{"compound": "A15 Mo3Al", "space_group": "Pm-3n", "system": "neutral Mo vacancy, 32-atom cell, Mo-rich", "method": "PET-OMAD-S (machine-learned potential)", "E_f [eV]": 3.36}